Calculated properties

MoSnO4 (I41md, No. 109), V_{O}[0] | r2SCAN meta-GGA | change in net magnetic moment per vacancy 0.00 μB
Ga2GeO5 (Pnnm, No. 58), V_{O}[0] | HSE06 hybrid DFT | change in net magnetic moment per vacancy 0.00 μB
Al2Ca3N4 (P212121, No. 19), V_{N}[0] | r2SCAN meta-GGA | change in net magnetic moment per vacancy 1 μB
Zr3GaC2 (P63/mmc), neutral Ga vacancy | r2SCAN meta-GGA | change in net magnetic moment per vacancy 0.00 μB
Zr3Ba2S8 (C2/m, No. 12), V_{S}[0] | r2SCAN+rVV10 | change in net magnetic moment per vacancy 0.00 μB
MgGa2SnN4 (Pc), neutral N vacancy | r2SCAN meta-GGA (remark: unsure) | change in net magnetic moment per vacancy 0.00 μB
TiNb5C6 (C2/m), neutral C vacancy | r2SCAN meta-GGA | change in net magnetic moment per vacancy 0.00 μB
SrLu2O4 (Pnma), neutral O vacancy | r2SCAN meta-GGA | change in net magnetic moment per vacancy 0.00 μB
Hf4TlS8 (R-3m, No. 166), V_{S}[0] | r2SCAN+rVV10 | change in net magnetic moment per vacancy 0.00 μB
PbBa2GeO5 (P21, No. 4), V_{O}[0] | r2SCAN meta-GGA | change in net magnetic moment per vacancy 0.00 μB
CuTi4N2 (Cmcm, No. 63), V_{N}[0] | r2SCAN meta-GGA | change in net magnetic moment per vacancy 0.00 μB
CdBeSe2 (Pna21), neutral Se vacancy | r2SCAN+rVV10 | change in net magnetic moment per vacancy 0.00 μB
Cu2CdSnTe3Se (Cm), neutral Se vacancy | r2SCAN meta-GGA | change in net magnetic moment per vacancy 0.00 μB
Lu2Ba3O6 (I4/mmm, No. 139), V_{O}[0] | r2SCAN meta-GGA | change in net magnetic moment per vacancy 0.00 μB
AlSrSi5O2N7 (P1, No. 1), V_{N}[0] | r2SCAN meta-GGA | change in net magnetic moment per vacancy 1 μB
MnAsS3 (C2/m, No. 12), V_{Mn}[0] | r2SCAN+rVV10 | change in net magnetic moment per vacancy 3 μB
Sr6La2Al5Ta3O24 (R-3m), neutral Al vacancy | r2SCAN meta-GGA | change in net magnetic moment per vacancy 1 μB
RuCoSrO5 (C2/c, No. 15), V_{O}[0] | r2SCAN meta-GGA | change in net magnetic moment per vacancy 0.00 μB
Cd2HgMgSe4 (I-42m, No. 121), V_{Cd}[0] | r2SCAN+rVV10 | change in net magnetic moment per vacancy 0.00 μB
monoclinic copper germanium sulfide, V_{Cu}[0] | r2SCAN meta-GGA | change in net magnetic moment per vacancy 0.00 μB
Gd2GeO5 (P21/c), neutral O vacancy | r2SCAN meta-GGA | change in net magnetic moment per vacancy 0.00 μB
TlRuLa3 (P63/m, No. 176), V_{La}[0] | r2SCAN meta-GGA | change in net magnetic moment per vacancy 0.00 μB
AgScSe2 (P212121), neutral Se vacancy | r2SCAN+rVV10 | change in net magnetic moment per vacancy 0.00 μB
cubic niobium(IV) carbide, V_{C}[0] | r2SCAN meta-GGA | change in net magnetic moment per vacancy 0.00 μB
SnCdCu2Se2S2 (Fmm2, No. 42), V_{Cu}[0] | r2SCAN meta-GGA | change in net magnetic moment per vacancy 0.00 μB
Zn2Rh3Sr (P6/mmm, No. 191), V_{Zn}[0] | r2SCAN meta-GGA | change in net magnetic moment per vacancy 4.31 μB
AgYBaSe3 (Cmcm, No. 63), V_{Se}[0] | r2SCAN+rVV10 | change in net magnetic moment per vacancy 0.00 μB
Ge4TeSe3 (Pmn21, No. 31), V_{Ge}[0] | r2SCAN+rVV10 | change in net magnetic moment per vacancy 0.00 μB
CaTiS3O12 (R3c, No. 161), V_{O}[0] | r2SCAN meta-GGA | change in net magnetic moment per vacancy 0.00 μB
RhTiMg (P4/nmm, No. 129), V_{Mg}[0] | r2SCAN meta-GGA | change in net magnetic moment per vacancy 0.00 μB
MgPt7 (Fm-3m), neutral Pt vacancy | r2SCAN meta-GGA | change in net magnetic moment per vacancy 0.00 μB
Sn3S4 (C2/m), neutral S vacancy | r2SCAN+rVV10 | change in net magnetic moment per vacancy 0.00 μB